amorphous SiO2 with 4.1 OH per nm², reaction [C2H2N3]* + MoO2Cl2 → Cl* + [C2H2N3]MoO2Cl at a full inhibitor layer of 1,2,4-triazole (bound by triazole + OH* → C2H2N3* + H2O; 3.4 per nm²), 1.45 nm² cell, gas at 10 Pa | transition-state theory on ωB97M-V//r2SCAN+rVV10 (remark: not checked against measurements; one patch of a glass that a learned potential made; the slab has a lower form; with estimated vibrations) | log10 of the desorption rate constant of the gaseous product in s⁻¹ at 400 °C 13.0
OH-terminated a-Al2O3 (7.2 groups/nm²) following O–H* + Mo[NC(CH3)3]2[N(CH3)2]2(g) → O–Mo[NC(CH3)3]2[N(CH3)2]* + HN(CH3)2(g), reaction Mo(NtBu)2(NMe2)* + H2 → MoH(NtBu)2* + HNMe2, 2.22 nm² cell, gas at 10 Pa | transition-state theory on r2SCAN+rVV10 (remark: not checked against measurements; one patch of a glass that a learned potential made; the precursor's own reaction is doubtful; the slab has a lower form) | log10 of the desorption rate constant of the gaseous product in s⁻¹ at 250 °C 7.9 | log10 of the reaction probability per surface collision at 250 °C -15.0
non-crystalline Ta2O5 with 4.7 surface OH groups per square nanometer, reaction C5H13O2Si* + H2 → C5H14O2Si + H* at a full inhibitor layer of trimethoxy(propyl)silane (bound by Si(nPr)(OMe)3 + H* → SiC5H13O2* + CH4O; 1.6 per nm²), 1.27 nm² cell, gas at 10 Pa | transition-state theory on r2SCAN+rVV10 (remark: this method missed its lab check on layers' densities and losses; one patch of a glass that a learned potential made; the slab has a lower form) | log10 of the desorption rate constant of the gaseous product in s⁻¹ at 250 °C 8.9 | log10 of the reaction probability per surface collision at 250 °C -24.9
amorphous Si3N4 with 4.3 NH2 and 4.3 NH per nm², reaction [C2H2N3]* + Ru(tmm)(CO)3 → [C2H2N3]Ru(tmm)(CO)2* + CO (Ru(tmm)(CO)3 = tricarbonyl(trimethylenemethane)ruthenium) at a full inhibitor layer of 1,2,4-triazole (bound by triazole + NH2* → C2H2N3* + NH3; 3.4 per nm²), less one molecule per cell,, 1.16 nm² cell, gas at 10 Pa | transition-state theory on ωB97M-V//r2SCAN+rVV10 (remark: not checked against measurements; its edge-sharing tetrahedra may be unusually reactive; one patch of a glass that a learned potential made; the separated products may be too high; the slab has a lower form; with estimated vibrations) | log10 of the desorption rate constant of the gaseous product in s⁻¹ at 250 °C 13.0
clean Mo(110), reaction [CHO2]* + Mo(CO)6 → [CHO2]Mo(CO)5* + CO at a full inhibitor layer of HCOOH (bound by HCOOH → CHO2* + ½ H2; 7.2 per nm²), less one molecule per cell,, 1.54 nm² cell, gas at 10 Pa | transition-state theory on r2SCAN+rVV10 (remark: not checked against measurements; with estimated vibrations) | log10 of the desorption rate constant of the gaseous product in s⁻¹ at 250 °C 1.6 | log10 of the reaction probability per surface collision at 250 °C -12.9